First-principles data

Crystal, Symmetry, Case, Method, Remark, Result
*CH3CH2CH2CH3 → *CH3CH2CH2CH2 + *H over W(110), -, -, RPBE//rev-vdW-DF2, not checked against measurements, reaction energy (each species adsorbed separately) -0.50 eV
SiHBr3 adsorbed on Si-terminated C54-TiSi2(111), -, -, rev-vdW-DF2, "some starts fell apart, so it may be short-lived", zero-point energy change on adsorption 0.02 eV; net Bader charge on the adsorbate -0.03 e; work function change on adsorption (one adsorbate per 1.36 nm²) -0.24 eV; highest harmonic wavenumber of the adsorbate 2211 cm-1
SiBr3CH3(ads) on the mixed Mo–Si termination of tetragonal MoSi2(110), -, -, rev-vdW-DF2, -, shortest bond from adsorbate Si to surface Si 2.47 Å; shortest bond from adsorbate Br to surface Mo 2.69 Å; C-H bond length within the adsorbate 1.10 Å; C-Si bond length within the adsorbate 1.89 Å; longest Si-Br bond length within the adsorbate 2.54 Å
Si32C16O48H32 supercell representing OSG (SiCOH) with one CH2 bridge per three oxygen bridges, -, "reaction Si-C + HCl → Si-Cl + H-C of one molecule with one Si-C bond, one typical bond, r = 1.85 Å, θ(Si–C–X) = 110°/110°/111°, nearest neighbors of attacked Si: 2 O and 2 C, of leaving C: 2 H and 2 Si", rev-vdW-DF2 on r2SCAN+rVV10 geometries, the same calculation in r2SCAN+rVV10 missed its lab check on reaction energies; the glass is a bond-switching model, "reaction energy (from the free gas and the empty glass, negative if favourable) 0.16 eV"
bare a-InGaZnO4 surface, -, "surface Zn atom (bonded to 3 O, and to S of the adsorbate; 1.5 Å below the adsorbate-free surface's top heavy atom; one of 2 alike) beside reacted H2S (split into SH (on Zn) and H (on O)), surface coverage 0.86 nm⁻²", HSE06 ΔSCF on r2SCAN+rVV10 geometries, "its lab check passed, but had no case like this; one small patch, and a learned potential made the glass; its calibration, in a metal, may not carry over; other products may be lower", "core-level Zn 2p3/2 binding energy (from the vacuum level of the adsorbate-free surface, calibrated to one measured line) 1027.54 eV"
dissociation of adsorbed cyclo[CH(O)CHCHCHCH] into cyclo[CCHCH(O)CHCH]* and H* on Mo(321), -, -, harmonic transition-state theory on RPBE//rev-vdW-DF2, -, "log10 of the forward rate constant in s⁻¹ (200 °C) 3.8; log10 of the forward rate constant in s⁻¹ (300 °C) 5.5; log10 of the forward rate constant in s⁻¹ (400 °C) 6.6; log10 of the backward rate constant in s⁻¹ (300 °C, per site at unit coverages) 5.9"
Si(100)-(2×1) with Cl-Si-Si-Cl surface dimers (one Cl per dimer atom), -, "reaction B2H6 → B2H5* + H* (opening one of the surface's Si-Si bonds), 1.18 nm² surface unit cell", HSE06-D3(BJ)//r2SCAN+rVV10, not checked against measurements, reaction energy (from the separated reactants to the adsorbed products) 0.89 eV
a-In-Ga-O (cation ratio In:Ga = 3:1), -, "O atom (bonded to 4 In; 3.55 Å from the defect) at an O vacancy (charge +2; the missing O was bonded to 3 In; nearest metals In at 2.3 Å, In at 2.5 Å, In at 2.6 Å, In at 2.6 Å and Ga at 3.5 Å)", r²SCAN, such values missed their lab check; a learned potential made the glass, quadrupole coupling C_Q of ¹⁷O 2.79 MHz; field-gradient asymmetry η 0.52
rutile phase of TiO2, -, "(110) film strained 50% of the way to the lattice of IrO2, space group Cmm2, the ideal rutile cell's axes a ≤ b, single domain at 0 K and fixed strain", r2SCAN+rVV10 with PBEsol's Born charges and ε∞, "this method missed its lab check; the cell is polar, so this may be a frozen ferroelectric's response; undoped rutile TiO2 comes out much too soft", permittivity between fields of ±1 MV/cm (normal to the film) 209; polarization induced by 1 MV/cm (normal to the film) 18.38 μC/cm²; energy density stored at 1 MV/cm (normal to the film) 9.36 J/cm³
gaseous (cyclopentadienyl)tris(dimethylamido)zirconium (ZrCp(NMe2)3), -, "Zr atom (bonded to 3 N and 5 C), isolated molecule", r2SCAN+rVV10, -, shortest bond length Zr-N 2.06 Å; longest bond length Zr-N 2.07 Å; shortest bond length Zr-C 2.54 Å; longest bond length Zr-C 2.59 Å
aqueous-phase scission of the Si-C linkage by F⁻ in the Si(OSiH3)3-CH3 cluster representing a low-κ organosilicate dielectric, -, "3 additional explicit H₂O, etchant at 1 mol L⁻¹, associative reaction path", ωB97M-V/C-PCM//B3LYP-D4, "this method missed its lab check; the change with temperature is unreliable; B3LYP-D4 and ωB97M-V disagree, so the saddle may be misplaced", "log10 of the Eyring rate per bond in s⁻¹ (80 °C, 1 mol/L of etchant) -16.3"
bare Ru(0001), -, "reaction C4H9S* + NH3 → BuSH + NH2* at a full inhibitor layer of butanethiol (bound by BuSH → C4H9S* + ½ H2; 5.7 per nm²), 1.57 nm² cell, gas at 10 Pa", transition-state theory on optB88-vdW//r2SCAN+rVV10, r2SCAN+rVV10 missed its lab check on layers' densities and losses; a higher saddle may lie on the way; includes a rearrangement of the surface, Arrhenius activation energy of the reaction from the adsorbed state (250 °C) 1.14 eV; log10 of the rate constant of the reaction from the adsorbed state in s⁻¹ (250 °C) 1.9
Cu adatom on free-standing 1H-phase MoS2 monolayer under 6% biaxial tension with a top-face and a bottom-face S vacancy placed as close as possible, -, -, HSE06+rVV10 on r2SCAN+rVV10 geometries, the same calculation in r2SCAN+rVV10 missed its lab check, "binding energy (at its deepest site, against the free atom, positive if bound) 3.93 eV; energy relative to the free atom (at the transition state for passing through) -3.97 eV; energy relative to an adatom on the pristine sheet (at its deepest site) -1.56 eV; energy relative to an adatom on the pristine sheet (at the transition state for passing through) -1.60 eV"
"Ni–Cs pair (neutral atoms, isolated)", -, energetically most favorable electronic state identified, scalar-relativistic r2SCAN, -, energy of the next electron configuration found above the lowest (2.2 Å apart) 0.43 eV
bulk-phase Ir, Fm-3m, etch reaction Ir(s) + 3 HCOOH(g) → Ir(HCOO)3(g) + 1.5 H2(g), r2SCAN+rVV10, -, overall reaction energy per atom removed 3.03 eV
SF6 adsorbed on bare Ti(0001), -, "coverage 0.84 per nm², intact", r2SCAN+rVV10, "the slab's magnetism is unchecked; the slab's magnetism is probably much exaggerated; at best metastable, as a reacted form is lower in r2SCAN+rVV10; some Bader basins are ill defined", net Bader charge on the adsorbate -0.10 e
vitreous Al2SiO5, -, "one H2 molecule, at the bottleneck of one simulation cell, within a ring of 4 Al, 4 Si and 8 O, centered 1.62 Å from the nearest atom of the unperturbed glass, shortest contact H···O 1.94 Å", r2SCAN+rVV10, a learned potential made the glass, length of the hop over the barrier 3.4 Å; largest net move of an atom of the glass in the hop over the barrier 0.8 Å; barrier of that single hop from its shallower side (at coarser settings) 0.32 eV; barrier of that single hop from its deeper side (at coarser settings) 1.22 eV
an uncharged 180° domain wall in an SnS-type monolayer of SnS, -, "at +4% strain along the armchair axis with the other axis held, started on a row with an upper metal, two walls per 10 cells", DFT-LDA, "not checked against measurements; the wall may be at a saddle, and functionals differ widely", wall energy (negative if stripes are preferred) 19.86 meV/Å; wall width (from the steepest gradient between rows) 10.60 Å; peak polar displacement between the walls as a share of the uniform layer's 0.94
"shorted PbTiO3 FeCAP (P4mm phase, (001) orientation) with RuO2-terminated SrRuO3(001) on both sides", -, "17 cation planes thick, ending in PbO, cubic perovskite SrRuO3 strained to fit the film, abrupt single-domain model, with Ba in place of all the outermost cations at its top interface", LDA on r2SCAN+rVV10 geometries, "not checked against measurements; carriers spilled into the film in r2SCAN+rVV10, so barriers and fields reflect a pinned band edge, not the interface; sensitive to spin; a band edge is near the Fermi level in r2SCAN+rVV10, so carriers may spill into the film", difference between the polarities in the two interfaces' mean electron barrier (polarized up minus down) -0.29 eV
"AlN(10-10), outermost Al atoms each bonded to one NH2, outermost N atoms each bonded to one H", -, "reaction N-H* + WF6 → N-WF5* + HF (first ligand exchange), surface cell area 0.93 nm²", r2SCAN+rVV10, other bonds change too, Bader charge of the reacting H atom at the transition state 0.59 e; Bader charge of the reacting W atom at the transition state 3.24 e; Bader charge of the reacting F atom at the transition state -0.72 e
diamond-cubic Ge, -, Nb(Ge) center, DD-RSH-CAM, -, "distance from the Nb atom to its nearest neighbour, Ge (charge +1) 2.62 Å; displacement of the Nb atom from the lattice site (charge +1) 2.24 Å; distance from the Nb atom to its nearest neighbour, Ge (charge 0) 2.61 Å; displacement of the Nb atom from the lattice site (charge 0) 2.26 Å; distance from the Nb atom to its nearest neighbour, Ge (charge -1) 2.62 Å; displacement of the Nb atom from the lattice site (charge -1) 2.30 Å"
PF3⁺ + IrH + 2e⁻ fragmentation channel of gas-phase IrH(PF3) under electron impact, -, -, PBE0-D3(BJ)//ωB97X-D3(BJ), "not checked against measurements; includes a large, rough spin-orbit shift", thermochemical threshold energy at 0 K 13.48 eV
"F-containing amorphous HfO2 (restructured, HF uptake of 0.8 molecules nm⁻²)", -, "removal of one surface atom as HfF4(g), surface unit cell of 1.20 nm²", RPBE//r2SCAN+rVV10, not checked against measurements; an upper bound; one patch of a glass that a learned potential made, "removal energy (at the easiest site found, with any ligands taken from the surface) 2.08 eV"
bcc Mo(110) / 4 atomic planes of fcc Al(111) / bcc Mo(110) junction, -, "bottom-up layer order, up to 2.8% applied strain, close-packed rows parallel", r²SCAN, an idealized interface; a layer is distorted or partly rebuilt, net Bader charge per area of the lower Mo -6.1 e/nm²; net Bader charge per area of the Al 12.2 e/nm²; net Bader charge per area of the upper Mo -6.1 e/nm²
AlF3/NiAl(110) with mixed Al/Ni termination, -, -, rev-vdW-DF2, -, shortest bond from adsorbate Al to surface Ni 2.33 Å; shortest bond from adsorbate Al to surface Al 2.87 Å; shortest bond from adsorbate F to surface Al 1.92 Å; longest Al-F bond length within the adsorbate 1.81 Å
"AlN in the flat-layer P6_3/mmc-type hexagonal structure (planarity imposed), with Mg on 8.33% and Ti on 8.33% of cation sites", -, "0 GPa, Al40Mg4Ti4N48 quasirandom supercell, single configuration", DFT-LDA, not checked against measurements, lattice constant a 3.310 Å; lattice constant c 4.128 Å
Co(0001) (clean surface), -, "inhibitor layer of butanal (bound by butanal → C4H7O* + ½ H2), 1.47 nm² surface unit cell", RPBE//r2SCAN+rVV10, r2SCAN+rVV10 missed its lab check on layers' densities and losses, saturation coverage (until sites run out or further molecules gain over 0.6 eV less than the first) 4.8 molecules per nm²
amorphous phase of In-Ga-Zn-O with 2:1:1 cation stoichiometry, -, "Zn atom (bonded to 5 O; to 4 O without the defect; 3.40 Å from the defect) at an O vacancy (charge +2; the missing O was bonded to 2 In and 1 Zn; nearest metals In at 2.2 Å, Zn at 2.4 Å, In at 2.4 Å, In at 3.1 Å and Zn at 3.2 Å)", r²SCAN, such values missed their lab check; a learned potential made the glass, quadrupole coupling C_Q of ⁶⁷Zn -24.1 MHz; field-gradient asymmetry η 0.77
"initially bare Pt(111), after adsorbing 11.2 I per nm²", -, "reaction 1/2 I2(g) → I(surface), 0.80 nm² cell", rev-vdW-DF2//r2SCAN+rVV10, "r2SCAN+rVV10 missed its lab check; a rebuilt layer, which a real surface needn't reach; r2SCAN+rVV10's magnetism here may be an artefact", mean reaction energy (from zero up to this coverage) -0.95 eV; mean reaction energy (from 7.5 per nm² up to this coverage) -0.37 eV
AlSb, F-43m, "interstitial Ni, neutral", PBEsol (partly with r2SCAN force constants) + T-matrix and Boltzmann transport, the same calculation in r2SCAN missed its lab check, threshold defect concentration (lowering the lattice thermal conductivity at 300 K by 10%) 9.7e+18 cm⁻³; threshold defect concentration (lowering the lattice thermal conductivity at 300 K by 50%) 1.4e+20 cm⁻³
LaPd2In, P63/mmc, r2SCAN structure, LAK + Boltzmann transport with a constant mean free path, not checked against measurements, "transverse orbital magnetoresistance Δρ/ρ (averaged over three axes, with field times mean free path at 100 T nm) 2.4 %; transverse orbital magnetoresistance Δρ/ρ (averaged over three axes, with field times mean free path at 1000 T nm) 43 %; longitudinal orbital magnetoresistance Δρ/ρ (averaged over three axes, with field times mean free path at 100 T nm) 1.4 %; longitudinal orbital magnetoresistance Δρ/ρ (averaged over three axes, with field times mean free path at 1000 T nm) 17 %"
gas-phase silylation reaction WF6 + SiHCl3 → W(SiCl3)F5 + HF, -, -, transition-state theory with Eckart tunneling on r2SCAN-D4//ωB97X-D3(BJ), not checked against measurements, "log10 of the rate constant in cm³ molecule⁻¹ s⁻¹ (100 °C, high-pressure limit) -44.5; log10 of the rate constant in cm³ molecule⁻¹ s⁻¹ (200 °C, high-pressure limit) -38.1; log10 of the rate constant in cm³ molecule⁻¹ s⁻¹ (300 °C, high-pressure limit) -34.0; log10 of the rate constant in cm³ molecule⁻¹ s⁻¹ (400 °C, high-pressure limit) -31.0"